hexagonal Sc6CoBi2 [No. 189] was studied in DFT (r2SCAN), where its energy of formation equals -0.5 eV per atom.

Within DFT (r2SCAN), rhombohedral EuScO3 [No. 148] is found to have a largest atomic moment of 5.94 μB, a magnetisation of 1.04 T and a lead of parallel spins over the best other order of 6 meV per magnetic atom.

Within DFT (r2SCAN), monoclinic BaBOF3 [No. 4] is found to have an electronic permittivity by r2SCAN of 2.43.

KRuO3 [R-3c] was studied in r²SCAN+rVV10, where its calculated band gap equals 0.9 eV.